interstitial H in amorphous InGaZnO4, 168-atom sample no. 7, Fermi level at the conduction band minimum, against ½H2 by HSE06 (relaxed in HSE06) (remark: a learned potential made the glass; the activation energy is too high, to judge by measurements) => ΔE$_{f}$(min) + ΔE$_{m}$(long-range) for charge state +1 0.25 eV